Simulation summary

Crystal  Space group  Case  Method  Conduction-band effective mass [m0]
monoclinic Ge2SiN4  No. 9  biaxially strained by +3% in the (100) plane  GLLB-SC  0.27
Ba2ZrTiO6  Pmm2  +1.5% uniaxial strain along [001]  WC  0.68
monoclinic NaCrTeS4  No. 10  -  r2SCAN  0.39
monoclinic ordered Sn0.25Ge0.75S0.5Se0.5  No. 6  [010] axis strained uniaxially by +2.4%  PBEsol  0.21